Computed values

fluorinated wurtzite ZnO(10-10) with 11.9 F per nm², surface Zn atom (bonded to 2 O and 2 F, and to O of the adsorbate; 1.0 Å below the adsorbate-free surface's top heavy atom) beside intact adsorbed RuO4, at a coverage of 0.75/nm² | PBEsol ΔSCF on r2SCAN+rVV10 geometries (remark: its lab check passed, but had no case like this; the surface is metastable, as it has a lower form) | Zn 2p3/2 CLS relative to the substrate component 0.11 eV